Calculated properties

Q: What does PBEsol give for the NNbO2Sr (100) surface (I4cm, no. 108) (thickness t = 8.3 Å)?
A: The surface formation energy is 1.22 J/m^2.

Q: What does SevenNet-0 (machine-learned potential) give for LaP5Y4 (Immm, no. 71)?
A: The atomic volume is 23.8 Å^3/atom.

Q: What does PBEsol give for a neutral K vacancy in K2NaBi (P63/mmc) (32-atom cell) (remark: doubtful: the moment doesn't fit the electron count, so bands are partly filled on this k-mesh)?
A: The total spin magnetic moment of the cell is 0.548 Bohr magnetons and the maximum atom-resolved spin moment is 0.073 Bohr magnetons.

Q: What does HSE06 give for neutral interstitial H in Cu2Pd9Zn (P4/mmm, no. 123) (48-atom supercell, elemental reference states) (remark: doubtful: it includes the strain energy of another functional's geometry)?
A: The E_f is -0.23 eV.

Task: estimate the HSE06 result for a neutral W-on-Se antisite (next to 2 Ta and 1 W) in TaWSe4 (Pmma) (24-atom cell, from the pure elements) (remark: doubtful: it includes the strain energy of another functional's geometry).
Answer: E_f 4.71 eV

Task: estimate the HSE06 result for the orthorhombic perovskite zinc metagermanate (001) surface (thickness t = 5.0 Å).
Answer: surface formation energy 1.10 J/m^2

Q: What does PBEsol+D3(BJ) give for Cl on the Te site (site 3 of 4) in Cd5Te6Zn (R3, no. 146) (site fraction 1/12) (remark: doubtful: it includes the strain energy of another functional's geometry)?
A: The energy of substitution is 0.04 eV.

Task: estimate the PBEsol result for a neutral Zn-on-Ag antisite defect in AgY5Zn2 (Fmmm, no. 69) (32-atom supercell, elemental reference states).
Answer: E_f 0.01 eV

Q: What does HSE06+D3 give for a freestanding sheet of S2Se3TeZr3 (Cm, no. 8) (2L)?
A: The theoretical min. direct gap is 0.700 eV.

Task: estimate the r²SCAN result for MnPt3Cu (Cmcm) (remark: not the ground state).
Answer: atomic volume 14.3 Å^3/atom

Task: estimate the r²SCAN result for Zr3PdNi3P4 (Pm).
Answer: DOS within ~0.4 eV of EF 0.321 states/eV per atom

Task: estimate the HSE06 result for AsMgPd2 (Pnma, no. 62).
Answer: DOS within ~0.4 eV of EF 0.248 states/eV per atom

Q: What does r²SCAN give for Ge on the Si site in Co2PdSi2 (P4/mbm, no. 127) (site fraction 1/12)?
A: The lattice parameter a is 6.643 Å, the c is 2.632 Å, the average bond length at the dopant site (11 nearest neighbors) is 2.512 Å and the per-atom volume change ΔV/V0 is 0.831 %.

Q: What does HSE06 give for the (100) surface of YScSb (P4/nmm) (6.4 Å film)?
A: The workfunction is 3.55 eV.

Task: estimate the HISS result for the LiPSr (11-20) surface (P-6m2, no. 187) (thickness t = 10.6 Å).
Answer: theoretical energy gap 1.15 eV

Q: What does r²SCAN+SOC give for the (110) surface of TiMo3 (Fm-3m) (8.8 Å film)?
A: The DOS within ~0.2 eV of EF is 0.931 states/eV per atom.